{"compound": "Ge3 Mn2 Pd2 Si1 Sr2", "space_group": "C2", "method": "optB86b-vdW", "remark": "doubtful: it includes the strain energy of another functional's geometry", "energy relative to the composition-weighted average of SrPdMnGe2 and SrPdMnSi2 in their I-4m2 forms [meV/atom]": -0.052}